1. monoclinic zirconia (P2₁/c, monoclinic), Cl–F defect pair (ClO–FO), charge -1, spin 1/2, on the O site with 3 Zr at a mean 2.09 Å and the O site with 3 Zr at a mean 2.09 Å, about C1 symmetry, nucleus: Zr with 6 O at 2.09 to 2.37 Å and 1 Cl at 2.49 Å, with the most spin: r2SCAN on HSE06 geometries (remark: not checked against measurements; this charge is never the stable one) ⁹¹Zr nuclear quadrupole coupling constant (NQCC) -18.9 MHz